Calculated properties

[r2SCAN meta-GGA] Zn17Gd2 (R-3m): unscreened plasma energy of the conduction electrons = 4.02 eV, unscreened plasma energy (minimum over polarisation directions) = 3.97 eV, energy of the lowest-lying plasmon = 12.42 eV, localised surface plasmon Q factor (−ε_1/ε_2) for 633 nm light = 0.00, solar absorptance of an opaque sample = 35 %, visible light transmission (VLT) through a 10 nm film = 14 %
[r2SCAN+rVV10] C30H24Cl2CuN4O2 (P-1): valence band edge splitting ΔE_v between spin channels = 0.61 eV, E_CBM(opposite spin) − E_CBM = 0.02 eV
[r2SCAN meta-GGA] CuPtTi (Cmcm): N(E_F) including spin-orbit coupling = 0.62 per eV per atom, cohesive energy with SOC = 5.17 eV per atom
[r2SCAN+rVV10] TaTe2Cl2 (C2/m): nearest-neighbour bond length d(Ta–Cl) = 2.60 Å, distance between nearest tellurium atoms = 2.67 Å